crystal  space group  system  functional  remark  result
orthorhombic Cu3 Ni1  No. 59  (001) surface, d_slab = 12.9 Å  HSE  doubtful: it includes the strain energy of another functional's geometry  γ_surf 1.4 J/m²
CBiO3  R-3m  sheet, 1 layer  rVV10  -  ionisation energy 5.6 eV
tetragonal strontium trisulfide  No. 113  (100) surface, d_slab = 10.0 Å  DFT-LDA  -  calculated smallest direct gap 1.228 eV
triclinic ordered Sn₀.₂₅Ge₀.₅Si₀.₂₅Se₀.₂₅S₁.₇₅  No. 1  -  HSE  -  calculated band-gap energy 3.4 eV